DFT-r2SCAN run on Zr2Zn2InAl [P-6m2] finished: electric field gradient V_zz at Zr = -11.8 ×10²¹ V/m², asymmetry parameter η of the Zr EFG tensor = 0.00, absolute value of eQV_zz/h at the zirconium nucleus = 50.1 MHz, highest NQR transition frequency for Zr = 15.0 MHz, electric field gradient V_zz at In = 8.81 ×10²¹ V/m², asymmetry parameter η of the In EFG tensor = 0.00
DFT-r2SCAN run on Hf3ZrSb2P2 [P3m1, #156] finished: ratio of absorption cross-section to particle volume for a small sphere suspended in water at wavelengths of 400 to 700 nm = 13 μm²/μm³, ratio of absorption cross-section to particle volume for a small sphere suspended in water at wavelengths of 700 to 1350 nm = 5.7 μm²/μm³
DFT-r2SCAN run on TlAgF5 [Immm, #71] finished: conduction-band effective mass along c = 1.1 m₀, electron mass parallel to the b-axis = 2.5 m₀, a-axis electron effective mass = 4.6 m₀
DFT-r2SCAN run on Zr2CuGa2 [C2/m] finished: computed band gap E_g = 0.00 eV